DFT results

Calculations on the solution-phase exchange [Sb(OH)<sub>4</sub>]⁻ + HF ⇄ [SbF(OH)<sub>3</sub>]⁻ + H<sub>2</sub>O (solvent: water) with PBE0-D3(BJ)/SMD//B3LYP-D4 with 12 explicit outer waters (remark: not checked against measurements, and ωB97M-V/SMD's mean absolute error on binding constants is 1.8 log units) yield a log K<sub>eq</sub> at 25 °C of 8.3.